DFT results

formula, symmetry, functional, remark, calculated energy band gap [eV]
Ca2MgGe2O7, P-421m, DFT-HSE06, -, 5.40
Li2PrTbO2Se2, P4mm, DFT-r2SCAN, 4f levels left out, 3.15